Computed values

Compound & Symmetry & Method & Net magnetic moment [μB/atom] \\
\hline
BiNbO$_4$ & P2$_1$/c, #14 & r²SCAN+rVV10 & 0.00 \\